Simulation summary

Formula  Space group  System  Theory  Result
CdHgO3Zn  P1, #1  -  MACE-MPA-0+D3(BJ) (machine-learned potential)  arithmetic mean of the Voigt and Reuss shear moduli 17.19 GPa; polycrystalline Young's modulus (Hill) 48.87 GPa; frequency of the highest optical mode at Γ in the computed cell 491.0 1/cm; mixing enthalpy with respect to Cc ZnCd2O3 and Cc ZnHg2O3 1.154 meV atom⁻¹; ν_VRH 0.422; vL (polycrystal) 4.066 km s⁻¹
ZrNb3C2P2  P3m1  on the lattice of TiNb3C2P2  DFT-LDA  average DOS within approximately ±0.2 eV of the Fermi level 0.237 states/eV per atom